With DFT (r2SCAN), we obtain for a Zn atom (neighbours O at 1.91, 1.96, 2.00 and 2.08 Å; nearest metal Zn at 2.89 Å; 2.42 Å from the defect) at an O vacancy (charge +2; the missing O was bonded to 1 In, 1 Ga and 2 Zn; nearest metals In at 2.4 Å, Zn at 2.4 Å, Ga at 2.6 Å, Zn at 3.0 Å and Zn at 3.2 Å) in melt-quenched amorphous InGaZnO₄ (quench rate 270 K/ps) (remark: not checked against measurements; a learned potential made the glass; without the cell's charged background, about 0.2 eV higher per unit of positive charge; with the core hole its sign may differ) an initial-state Zn 1s core-level binding energy shift relative to the Zn average in the defect-free film of 0.41 eV and an initial-state Zn 1s core-level binding energy shift relative to the same atom in the defect-free structure of 0.46 eV.

Calculations on a Zn atom (neighbours O at 1.93, 2.02 and 2.03 Å; H at 1.63 Å; nearest metal Zn at 2.88 Å; 1.63 Å from the defect) at interstitial H (charge -1; as H on metal; nearest metals Zn at 1.6 Å, In at 2.1 Å, In at 3.1 Å, In at 3.6 Å and Zn at 3.6 Å) in amorphous In-Zn mixed oxide with a molar In-to-Zn ratio of 2:1 with DFT (r2SCAN) (remark: not checked against measurements; a learned potential made the glass; usually not the lowest form at this charge; without the cell's charged background, about 0.2 eV higher per unit of positive charge; with the core hole its sign may differ) yield an initial-state Zn 1s core-level binding energy shift relative to the Zn average in the defect-free film of 0.30 eV and an initial-state Zn 1s core-level binding energy shift relative to the same atom in the defect-free structure of -0.11 eV.

Calculations on a Zn atom (bonded to 4 O; 3.16 Å from the defect) at an O vacancy (charge +2; the missing O was bonded to 2 In and 2 Zn; nearest metals In at 1.8 Å, Zn at 2.2 Å, Zn at 2.5 Å, In at 2.9 Å and Zn at 3.2 Å) in amorphous In-Zn mixed oxide with a molar In-to-Zn ratio of 1:5 with DFT (r2SCAN) (remark: not checked against measurements; a learned potential made the glass; without the cell's charged background, about 0.2 eV higher per unit of positive charge; with the core hole its sign may differ) yield an initial-state Zn 1s core-level binding energy shift relative to the Zn average in the defect-free film of -0.41 eV and an initial-state Zn 1s core-level binding energy shift relative to the same atom in the defect-free structure of 0.02 eV.

Calculations on a Zn atom (bonded to 4 O; 3.44 Å from the defect) at interstitial H (charge +1; as a hydroxyl; nearest metals In at 2.3 Å, Zn at 2.5 Å, In at 2.6 Å, In at 2.6 Å and In at 2.9 Å) in amorphous In-Zn mixed oxide with a molar In-to-Zn ratio of 1:1 with DFT (r2SCAN) (remark: not checked against measurements; a learned potential made the glass; without the cell's charged background, about 0.2 eV higher per unit of positive charge; with the core hole its sign may differ) yield an initial-state Zn 1s core-level binding energy shift relative to the Zn average in the defect-free film of 0.15 eV and an initial-state Zn 1s core-level binding energy shift relative to the same atom in the defect-free structure of -0.01 eV.